B2 IrAl (space group #221), under an applied pressure of 6 GPa / r2SCAN meta-GGA / mean Fermi velocity ⟨v<sub>F</sub>⟩: 4.356 10⁵ m/s / direction-averaged Drude plasma frequency: 4.370 eV / directionally averaged resistivity–mean free path product: 24.15 10⁻¹⁶ Ω m²